According to HSE06 hybrid DFT, a Si dangling bond (backed by two Si and one Ge, a model of the Pb1 centre) near the interface of SiO2 on Si0.5Ge0.5(001) strained to Si (1.0 Å into the Si0.5Ge0.5 from interface 1, total charge -1, reaction: Si-H → bare Si + H in a nearby bond) (remark: one path at one site in one model; the bonds that change differ from those named; this method missed its lab check) has a reverse energy barrier of 0.31 eV.
According to HSE06-D3(BJ)//r2SCAN+rVV10, the reaction O-Ga(NMe2)2* + NH3 → O-Ga(NH2)(NMe2)* + HNMe2 (co-reactant's ligand exchange; following O-H* + Ga(NMe2)3 → O-Ga(NMe2)2* + HNMe2; the grafted Ga is bonded to one O and one OH of the surface) on α-cristobalite SiO2(101) with 4.9 single silanols per nm² (1.63 nm² cell) (remark: r2SCAN+rVV10 missed its lab check on barriers; a barrierless path may exist; a higher saddle may lie on the way; the saddle covers only a later part of the step; the saddle covers only part of the step) has a reverse barrier height measured from the adsorbed product state of 0.19 eV.
According to rev-vdW-DF2//r2SCAN+rVV10, the etch step Br(g) → Br (on its neighbour Ge), with none of the surface's bonds parted (the first reaction of Br• near the Ge-Ge back bond of (*Ge)GeBr3; once the site has reacted with 2 HBr) on Ge(100)-(2×1), with one H on each dimer atom (1.28 nm² cell) (remark: r2SCAN+rVV10 missed its lab check on barriers; a barrierless path may exist; a lower path may exist; another bond may react more easily; its electronic state is in doubt; semilocal DFT tends to lower or remove radicals' barriers; the etchant has already bound at the start; the saddle covers only part of the step; the saddle may be that of another motion) has a reverse activation barrier, Ea,rev of 0.08 eV.
At the rev-vdW-DF2//r2SCAN+rVV10 level, the reaction BH3(g) → BH2* + H* (dissociative adsorption) at the two atoms of one dimer (bare Si and bare Si) on hydrogen-passivated (2×1) reconstruction of the silicon (001) surface, outside the reaction site (surface cell area 2.36 nm²) (remark: r2SCAN+rVV10 missed its lab check on barriers; a higher saddle may lie on the way; the saddle covers only a later part of the step; the saddle covers only part of the step) shows a barrier for the reverse reaction of 0.07 eV.